Calculated properties

Lu$_3$InS$_2$O$_4$ [P1, #1] was studied in r²SCAN (remark: doubtful: the cell and its end members may not have kept one structure), where its excess enthalpy over a mechanical mixture of R$\bar{3}$ Lu$_3$InO$_6$ and R$\bar{3}$ Lu$_3$InS$_6$ equals 123.8 meV per atom.